Calculated properties

At the vdW-DF3-opt2 level, triclinic KAgCdSeS [P-1, No. 2] (remark: doubtful: it includes the strain energy of another functional's geometry) shows a formation energy from the elements of -0.68 eV per atom. According to DFT-LDA, BaCdAu2Ga [I-4m2] has a formation energy from the elements of -0.52 eV per atom. According to PET-OMat-S (machine-learned potential), Y4RuCu3 [P4/mmm] has a formation energy from the elements of -0.29 eV per atom. According to HSE06 hybrid DFT, tetragonal BaRhAl4Si2 [P4/mmm, No. 123] has a formation energy from the elements of -0.61 eV per atom. According to RPA@r2SCAN, hexagonal TiAuAl [P-6m2, No. 187] has a formation energy from the elements of -0.47 eV per atom. According to HSE06 hybrid DFT, cubic MgZrZn2 [Fm-3m, No. 225] has a formation energy from the elements of -0.19 eV per atom. According to r2SCAN meta-GGA, tetragonal Li2BaHfO4 [I-42m, No. 121] has a formation energy from the elements of -2.88 eV per atom. According to DFT (PBEsol), orthorhombic HfTa2AlC4 [Pmmm, No. 47] has a formation energy from the elements of -0.51 eV per atom.